Li3LaCe2S6 (C2/m) by DFT-r2SCAN => DOS effective mass md* of the conduction band 1.1 m₀, Nc at 300 K 2.9e+19 per cm³, CB1–CB2 separation within the CBM spin channel 0.15 eV, exchange splitting between the conduction band minima of the two spin channels 0.13 eV, hole effective mass mp* 38 m₀, DOS effective mass m*_DOS (holes) 14 m₀
LiY2MoO6 (P21/c) by r2SCAN+U => DOS effective mass md* of the conduction band 2.6 m₀, Nc at 300 K 1e+20 per cm³, CB1–CB2 separation within the CBM spin channel 0.02 eV, hole effective mass mp* 16 m₀, DOS effective mass m*_DOS (holes) 17 m₀, hole effective density of states (Nv) at 300 K 1.8e+21 per cm³
Na2TiO3 (C2/c) by DFT-r2SCAN => DOS effective mass md* of the conduction band 4.3 m₀, Nc at 300 K 2.3e+20 per cm³, energy distance from the lowest conduction band to the next 0.33 eV, hole effective mass mp* 2.7 m₀, DOS effective mass m*_DOS (holes) 2.9 m₀, hole effective density of states (Nv) at 300 K 1.3e+20 per cm³
IrSb3S6 (P2_1/m) by r2SCAN+rVV10 => DOS effective mass md* of the conduction band 1.9 m₀, Nc at 300 K 6.8e+19 per cm³, energy distance from the lowest conduction band to the next 0.00 eV, hole effective mass mp* 0.96 m₀, DOS effective mass m*_DOS (holes) 1.5 m₀, hole effective density of states (Nv) at 300 K 4.5e+19 per cm³
SrPr2Sc2O7 (I4/mmm) by DFT-r2SCAN => DOS effective mass md* of the conduction band 0.64 m₀, Nc at 300 K 1.3e+19 per cm³, energy distance from the lowest conduction band to the next 0.22 eV, hole effective mass mp* 1.9 m₀, DOS effective mass m*_DOS (holes) 3.6 m₀, hole effective density of states (Nv) at 300 K 1.7e+20 per cm³
Li3Sc3HfSe8 (R-3m) by DFT-r2SCAN => DOS effective mass md* of the conduction band 0.85 m₀, Nc at 300 K 2e+19 per cm³, energy distance from the lowest conduction band to the next 0.03 eV, hole effective mass mp* 0.53 m₀, DOS effective mass m*_DOS (holes) 1.3 m₀, hole effective density of states (Nv) at 300 K 3.8e+19 per cm³
K2ZnPo2 (Ibam) by r2SCAN+rVV10 => DOS effective mass md* of the conduction band 0.17 m₀, Nc at 300 K 1.7e+18 per cm³, energy distance from the lowest conduction band to the next 0.82 eV, hole effective mass mp* 1.6 m₀, DOS effective mass m*_DOS (holes) 2.0 m₀, hole effective density of states (Nv) at 300 K 7.3e+19 per cm³
C18H20Ag2N4O6S2 (P-1) by r2SCAN+rVV10 => DOS effective mass md* of the conduction band 13 m₀, Nc at 300 K 1.1e+21 per cm³, energy distance from the lowest conduction band to the next 0.01 eV, DOS effective mass m*_DOS (holes) 21 m₀, hole effective density of states (Nv) at 300 K 2.5e+21 per cm³, valence-band separation Ev1 − Ev2 0.29 eV
BaGeWO6 (P-31c) by DFT-r2SCAN => DOS effective mass md* of the conduction band 1.8 m₀, Nc at 300 K 6.1e+19 per cm³, energy distance from the lowest conduction band to the next 0.00 eV, hole effective mass mp* 2.1 m₀, DOS effective mass m*_DOS (holes) 1.9 m₀, hole effective density of states (Nv) at 300 K 6.4e+19 per cm³
RbAgPtCl6 (P312) by r2SCAN+rVV10 => DOS effective mass md* of the conduction band 9.8 m₀, Nc at 300 K 7.7e+20 per cm³, energy distance from the lowest conduction band to the next 0.04 eV, hole effective mass mp* 23 m₀, DOS effective mass m*_DOS (holes) 19 m₀, hole effective density of states (Nv) at 300 K 2e+21 per cm³
MnWO4 (C2/c) by r2SCAN+U => DOS effective mass md* of the conduction band 10 m₀, Nc at 300 K 8.1e+20 per cm³, CB1–CB2 separation within the CBM spin channel 0.04 eV, hole effective mass mp* 2.3 m₀, DOS effective mass m*_DOS (holes) 4.4 m₀, hole effective density of states (Nv) at 300 K 2.3e+20 per cm³
BaAg(SO4)2 (P-1) by DFT-r2SCAN => DOS effective mass md* of the conduction band 10 m₀, Nc at 300 K 8.3e+20 per cm³, CB1–CB2 separation within the CBM spin channel 4.66 eV, hole effective mass mp* 7.1 m₀, DOS effective mass m*_DOS (holes) 7.5 m₀, hole effective density of states (Nv) at 300 K 5.2e+20 per cm³